DFT results

r2SCAN-L gives Ti4Mo3 [C2/m] (remark: doubtful: it includes the strain energy of another functional's geometry) a heat of formation of -0.1 eV per atom.

r2SCAN+D3(BJ) predicts that tungsten dioxide (WO2) [No. 160] has a heat of formation of -2.0 eV per atom. Experiment gives WO2 (P21/c) a formation enthalpy of -570 kJ/mol (298 K).

MS1 predicts that intermetallic Mg6AgGa2 [No. 189] has a density of states N(E) averaged over approximately EF ± 0.2 eV of 0.374 states/eV per atom.

DFT (PBEsol) gives AuP3O8 [No. 12] an average volume per atom of 13 Å³/atom.

r2SCAN meta-GGA predicts that the lead zirconium nitride PbZrN2 [No. 166] has a computed band-gap energy of 0.3 eV.

vdW-DF-C09 predicts that intermetallic TiTaCo2Al4 [No. 25] (+1.5% biaxial strain in the (010) plane, other dimensions held) has a computed band-gap energy of 0.0 eV.

HSE06 hybrid DFT predicts that the cesium indium bismuth bromide Cs2InBiBr6 [No. 225] (-1% biaxial strain in the (001) plane) has a theoretical density of 4.279 g/cm3, a mean nearest-neighbour (NN) spacing of 3.135 Å, a shortest bond length from Bi to its first coordination sphere of 2.848 Å, a longest Bi–X distance (X = first-shell neighbor) of 2.863 Å and a strain along the (001) plane normal of 0.251 %.

DFT (PBEsol) gives the magnesium iron platinum oxide Mg2FePtO6 [No. 148] (remark: doubtful) an average volume per atom of 10 Å³/atom.

SCAN gives Ga5N2As3 [R3m] a computed band-gap energy of 0.0 eV.

r2SCAN meta-GGA gives intermetallic FeAu [No. 166] a heat of formation of 0.2 eV per atom.

MACE-MPA-0 (machine-learned potential) gives intermetallic Ni2AgAl3 [No. 156] a minimum optical phonon frequency ω_min at the Γ point (imaginary modes negative) of 52.91 1/cm.

MACE-MPA-0 (machine-learned potential) predicts that intermetallic Ru3NiAl4 [No. 65] (+1.6% uniaxial strain along [001]) has a strain energy Es of 2.953 meV per atom and a uniaxial tensile stress (negative in compression) of 4.335 GPa.